Calculated properties

We ran DFT (LDA) on As substituting for C (next to 4 Ta) in TaSiC2 in P3m1 (1 in 16) and found that its D(E) averaged from about 0.4 eV below to about 0.4 eV above E_F is 0.282 states/eV per atom.

When P substituting for C in ZrTi2C in P63/mmc (25% P) is calculated with DFT-PBE, the D(E) averaged from about 0.4 eV below to about 0.4 eV above E_F is 0.897 states/eV per atom.

We ran PBE+D3(BJ) on orthorhombic WTe2 and found that its D(E) averaged from about 0.4 eV below to about 0.4 eV above E_F is 0.294 states/eV per atom.

We ran DFT-r2SCAN on Sr substituting for Ca in CaPd5 in P6/mmm (under +1.6% of biaxial strain in the (0001) plane, 1 in 6) and found that its D(E) averaged from about 0.4 eV below to about 0.4 eV above E_F is 0.781 states/eV per atom.

When the neutral Pt vacancy in OsPtO4 in Cmmm (24-atom cell) is calculated with DFT-PBE, the D(E) averaged from about 0.4 eV below to about 0.4 eV above E_F is 0.469 states/eV per atom.

When Si5C in Imm2 is calculated with DFT-PBEsol, the D(E) averaged from about 0.4 eV below to about 0.4 eV above E_F is 0.085 states/eV per atom.

We ran DFT-r2SCAN on Cu substituting for Mn in MnFeTi2O6 in R3 (1 in 4) and found that its D(E) averaged from about 0.4 eV below to about 0.4 eV above E_F is 0.212 states/eV per atom, its spin polarisation near the Fermi level is -90.49 %, its cell spin magnetic moment is 2 μ_B and its largest local magnetic moment (spin contribution) is 3.765 μ_B.

When a neutral interstitial B atom in Hf3ZrCN3 in Pmm2 (32-atom cell) is calculated with DFT-PBE, the D(E) averaged from about 0.4 eV below to about 0.4 eV above E_F is 0.221 states/eV per atom.

We ran DFT (LDA) on the neutral vanadium vacancy in rutile VO2 (24-atom cell) (remark: doubtful) and found that its D(E) averaged from about 0.4 eV below to about 0.4 eV above E_F is 0.408 states/eV per atom.

We ran DFT-PBEsol on Ru and found that its D(E) averaged from about 0.4 eV below to about 0.4 eV above E_F is 0.788 states/eV per atom.

When β-Zr in Im-3m is calculated with revPBE, the D(E) averaged from about 0.4 eV below to about 0.4 eV above E_F is 1.892 states/eV per atom.

When L10 CuNi in P4/mmm is calculated with DFT-PBEsol (remark: doubtful), the D(E) averaged from about 0.4 eV below to about 0.4 eV above E_F is 1.128 states/eV per atom.

When P substituting for S in SnPtSSe3 in P3m1 (1 in 4) is calculated with PBE+D3(BJ), the D(E) averaged from about 0.4 eV below to about 0.4 eV above E_F is 0.188 states/eV per atom.

When Mo2AsP3 in Cm is calculated with revPBE, the D(E) averaged from about 0.4 eV below to about 0.4 eV above E_F is 0.326 states/eV per atom.

When Pb substituting for In (site 1 of 2) in In2GaSb3 in P3m1 (1 in 8) is calculated with DFT-r2SCAN, the D(E) averaged from about 0.4 eV below to about 0.4 eV above E_F is 0.120 states/eV per atom.

We ran DFT-PBEsol on Si5C3Ge2 in I-4m2 and found that its D(E) averaged from about 0.4 eV below to about 0.4 eV above E_F is 0.227 states/eV per atom.